First-principles data

LDA run on potassium palladium hydride K₂PdH₆ (Fm3̄m, #225) finished: shear modulus (Hill average) = 9.99 GPa, Young's modulus (Hill average) = 25.75 GPa, elastic constant C11 = 32.73 GPa, elastic constant C12 = 14.09 GPa, elastic constant C44 = 10.46 GPa
PBEsol run on Cs3Ag2Br (P4/mmm) finished: shear modulus (Hill average) = 7.31 GPa, Young's modulus (Hill average) = 18.07 GPa, elastic constant C11 = 19.29 GPa, elastic constant C12 = 7.11 GPa, elastic constant C13 = 7.52 GPa
PBEsol run on Sc2Se3 (C2/c) finished: shear modulus (Hill average) = 36.43 GPa, Young's modulus (Hill average) = 89.48 GPa, Poisson's ratio (Hill average) = 0.228, longitudinal speed of sound in a polycrystal = 4.709 km/s, transverse speed of sound in a polycrystal = 2.794 km/s
MACE-MPA-0 (machine-learned potential) run on Nb₆RhNi intermetallic (Pm3̄, #200) finished: shear modulus (Hill average) = 79.39 GPa, Young's modulus (Hill average) = 209.9 GPa, elastic constant C11 = 337.6 GPa, elastic constant C12 = 125.7 GPa, elastic constant C44 = 65.36 GPa, Poisson's ratio (Hill average) = 0.322
MACE-MPA-0 (machine-learned potential) run on Ba6Se3Te2S (C2/m) finished: shear modulus (Hill average) = 21.50 GPa, Young's modulus (Hill average) = 53.74 GPa, highest zone-centre vibration of the computed cell = 166.8 cm⁻¹, energy of mixing from Ba2SeTe and Ba2SeS in the P4/mmm structure = -1.007 meV/atom, Poisson's ratio (Hill average) = 0.250, longitudinal speed of sound in a polycrystal = 3.665 km/s
PBEsol run on HfPb₂GeO₈ (Immm, #71) finished: shear modulus (Hill average) = 65.98 GPa, Young's modulus (Hill average) = 175.2 GPa, Poisson's ratio (Hill average) = 0.328, longitudinal speed of sound in a polycrystal = 5.423 km/s, transverse speed of sound in a polycrystal = 2.745 km/s
PBEsol run on Cu2CdSnSe3Te (Cm) finished: shear modulus (Hill average) = 20.69 GPa, Young's modulus (Hill average) = 55.60 GPa, Poisson's ratio (Hill average) = 0.343, longitudinal speed of sound in a polycrystal = 3.825 km/s, transverse speed of sound in a polycrystal = 1.868 km/s, elastic Debye temperature = 212.8 K
SevenNet-0+D3(BJ) (machine-learned potential) run on ThOHI (R3̄m, #166) finished: shear modulus (Hill average) = 19.92 GPa, Young's modulus (Hill average) = 52.63 GPa, elastic constant C11 = 132.9 GPa, elastic constant C12 = 43.82 GPa, elastic constant C13 = 18.71 GPa, elastic constant C33 = 58.65 GPa
PBEsol run on Rb₃TeO₃F₃ (R3, #146) finished: shear modulus (Hill average) = 13.50 GPa, Young's modulus (Hill average) = 35.52 GPa, elastic constant C11 = 54.89 GPa, elastic constant C12 = 28.57 GPa, elastic constant C13 = 24.11 GPa
PET-MAD-S 1.6 (machine-learned potential) run on CaHAs (Pnma, #62) finished: shear modulus (Hill average) = 27.79 GPa, Young's modulus (Hill average) = 69.06 GPa, Poisson's ratio (Hill average) = 0.242, longitudinal speed of sound in a polycrystal = 4.917 km/s, transverse speed of sound in a polycrystal = 2.867 km/s, elastic Debye temperature = 354.9 K
PBEsol run on Cd₃HgZn₂TeSe₅ (Cm, #8) finished: shear modulus (Hill average) = 18.19 GPa, Young's modulus (Hill average) = 48.98 GPa, highest zone-centre vibration of the computed cell = 208.3 cm⁻¹, energy of mixing from Cd3HgZn2Te6 and Cd3HgZn2Se6 in the Cm structure = 7.205 meV/atom, Poisson's ratio (Hill average) = 0.346, longitudinal speed of sound in a polycrystal = 3.569 km/s
PET-OMAD-S (machine-learned potential) run on cesium rubidium yttrium selenide CsRbY₂Se₄ (P6̄m2, #187) finished: shear modulus (Hill average) = 22.00 GPa, Young's modulus (Hill average) = 55.16 GPa, elastic constant C11 = 64.32 GPa, elastic constant C12 = 23.07 GPa, elastic constant C13 = 22.80 GPa, elastic constant C33 = 70.19 GPa
GAM run on CdHg₂S₂Se (Cmc2₁, #36) finished: shear modulus (Hill average) = 14.71 GPa, Young's modulus (Hill average) = 39.35 GPa, Poisson's ratio (Hill average) = 0.337, longitudinal speed of sound in a polycrystal = 3.106 km/s, transverse speed of sound in a polycrystal = 1.539 km/s, elastic Debye temperature = 166.9 K
PET-OMat-S (machine-learned potential) run on zirconium titanium bismuth antimonide Zr₃TiBi₂Sb₂ (P3m1, #156) finished: shear modulus (Hill average) = 34.84 GPa, Young's modulus (Hill average) = 91.38 GPa, elastic constant C11 = 107.6 GPa, elastic constant C12 = 59.71 GPa, elastic constant C13 = 71.90 GPa, elastic constant C33 = 106.5 GPa
PET-MAD-S 1.6 (machine-learned potential) run on HgZn₄Se₃Te₂ (R3m, #160) finished: shear modulus (Hill average) = 24.06 GPa, Young's modulus (Hill average) = 62.41 GPa, elastic constant C11 = 84.43 GPa, elastic constant C12 = 32.86 GPa, elastic constant C13 = 31.11 GPa, elastic constant C33 = 103.7 GPa
HSE06 run on strontium aluminum oxide Sr₂AlO₄ (I4/mmm, #139) finished: shear modulus (Hill average) = 61.61 GPa, Young's modulus (Hill average) = 157.7 GPa, elastic constant C11 = 181.1 GPa, elastic constant C12 = 81.06 GPa, elastic constant C13 = 82.77 GPa, elastic constant C33 = 222.3 GPa
MACE-MPA-0 (machine-learned potential) run on CaSb₂HfO₆ (R3, #146) finished: shear modulus (Hill average) = 24.18 GPa, Young's modulus (Hill average) = 62.11 GPa, elastic constant C11 = 114.3 GPa, elastic constant C12 = 57.44 GPa, elastic constant C13 = 15.20 GPa, elastic constant C33 = 63.88 GPa
PET-OMAD-S (machine-learned potential) run on NbTa₂Mo₅ intermetallic (I4/mmm, #139) finished: shear modulus (Hill average) = 71.29 GPa, Young's modulus (Hill average) = 193.5 GPa, elastic constant C11 = 364.1 GPa, elastic constant C12 = 155.8 GPa, elastic constant C13 = 155.6 GPa, elastic constant C33 = 366.7 GPa
PET-MAD-S 1.6 (machine-learned potential) run on CdScAsS (R3m) finished: shear modulus (Hill average) = 12.75 GPa, Young's modulus (Hill average) = 35.58 GPa, elastic constant C11 = 73.71 GPa, elastic constant C12 = 47.57 GPa, elastic constant C13 = 44.83 GPa, elastic constant C33 = 91.44 GPa
PET-OMat-S (machine-learned potential) run on HfTiNi₂W₂ intermetallic (Imm2, #44) finished: shear modulus (Hill average) = 64.93 GPa, Young's modulus (Hill average) = 174.3 GPa, highest zone-centre vibration of the computed cell = 296.2 cm⁻¹, Poisson's ratio (Hill average) = 0.342, longitudinal speed of sound in a polycrystal = 4.633 km/s, transverse speed of sound in a polycrystal = 2.269 km/s
PET-OMAD-S (machine-learned potential) run on SrPtGa₃ intermetallic (I4mm, #107) finished: shear modulus (Hill average) = 28.52 GPa, Young's modulus (Hill average) = 75.72 GPa, elastic constant C11 = 104.6 GPa, elastic constant C12 = 42.28 GPa, elastic constant C13 = 62.98 GPa, elastic constant C33 = 123.9 GPa
PBEsol run on MgTlO₆I (P312, #149) finished: shear modulus (Hill average) = 50.48 GPa, Young's modulus (Hill average) = 133.2 GPa, elastic constant C11 = 223.3 GPa, elastic constant C12 = 99.84 GPa, elastic constant C13 = 77.31 GPa
MACE-MPA-0 (machine-learned potential) run on Cd₃As₂O₈ (P1̄, #2) finished: shear modulus (Hill average) = 18.97 GPa, Young's modulus (Hill average) = 50.84 GPa, Poisson's ratio (Hill average) = 0.340, longitudinal speed of sound in a polycrystal = 3.911 km/s, transverse speed of sound in a polycrystal = 1.926 km/s, elastic Debye temperature = 259.0 K
EAM (force field) run on Mg₅TiAl₂ intermetallic (C222, #21) (remark: doubtful: it relaxed to a cell whose proportions differ from the given one's by over 8%) finished: shear modulus (Hill average) = 12.89 GPa, Young's modulus (Hill average) = 36.10 GPa, highest zone-centre vibration of the computed cell = 328.2 cm⁻¹, energy of mixing from Ti3Al and Mg3Al in the I4/mmm structure = 55.47 meV/atom, Poisson's ratio (Hill average) = 0.400, longitudinal speed of sound in a polycrystal = 5.814 km/s